First-principles data

rhombohedral ordered Sn0.5Ge0.25Si0.25 (R3m) | r²SCAN | calculated band gap: 0.22 eV